First-principles data

Within rev-vdW-DF2, Al/Ir-terminated IrAl(110) with N in a subsurface interstitial position (the most weakly bound atom of an adsorbed layer of 5.9 N atoms/nm² (3 per cell), with the others left on the surface, most stable site 2.15 to 4.3 Å deep) (remark: this method missed its lab check on pure metals; the layer reconstructs the surface, and other reconstructions may be lower; a whole plane shifted sideways, so it may depend on the slab's size; reference state: metastable, as a structure with two adatoms bonded lies lower) is found to have an energy relative to N on the surface of 2.38 eV.

Si-terminated hexagonal MoSi2(10-11) with subsurface interstitial N (the most weakly bound atom of an adsorbed layer of 9.8 N atoms/nm² (7 per cell), with the others left on the surface, most stable site 2.15 to 4.3 Å deep) was studied in BEEF-vdW on rescaled rev-vdW-DF2 geometries (remark: the same calculation in rev-vdW-DF2 missed its lab check on pure metals; the layer reconstructs the surface, and other reconstructions may be lower; a whole plane shifted sideways, so it may depend on the slab's size), where its energy relative to N on the surface equals 2.39 eV.

subsurface N_i at the Si-terminated C49-TiSi2(021) surface (axes a < c < b, the most weakly bound atom of an adsorbed layer of 9.8 N atoms/nm² (8 per cell), with the others left on the surface, most stable site 2.37 to 4.73 Å deep) was studied in rev-vdW-DF2 (remark: this method missed its lab check on pure metals; the real surface would probably be partly covered by its own adatoms; the layer reconstructs the surface, and other reconstructions may be lower; reference state: metastable, as a structure with one of the layer's atoms under the surface lies lower), where its energy relative to N on the surface equals 1.27 eV.

subsurface interstitial N in stepped Ir(211) (the most weakly bound atom of an adsorbed layer of 9.6 N atoms/nm² (7 per cell), with the others left on the surface, most stable site 2.15 to 4.3 Å deep) was studied in RPBE on rescaled rev-vdW-DF2 geometries (remark: the same calculation in rev-vdW-DF2 missed its lab check on pure metals; reference state: metastable, as a structure with two adatoms bonded lies lower), where its energy relative to N on the surface equals 1.45 eV.

Al/Rh-terminated RhAl(110) with N in a subsurface interstitial position (the most weakly bound atom of an adsorbed layer of 5.3 N atoms/nm² (4 per cell), with the others left on the surface, most stable site up to 2.15 Å deep) was studied in r²SCAN+rVV10 on rescaled rev-vdW-DF2 geometries (remark: the same calculation in rev-vdW-DF2 missed its lab check on pure metals; reference state: metastable, as a structure with two adatoms bonded lies lower), where its energy relative to N on the surface equals 1.06 eV.

Within RPBE on rescaled rev-vdW-DF2 geometries, subsurface interstitial N in stepped Mo(321) (the most weakly bound atom of an adsorbed layer of 10.8 N atoms/nm² (6 per cell), with the others left on the surface, most stable site up to 2.15 Å deep) (remark: the same calculation in rev-vdW-DF2 missed its lab check on pure metals; metastable, as a structure with another adatom moved lies lower) is found to have an energy relative to N on the surface of 0.75 eV.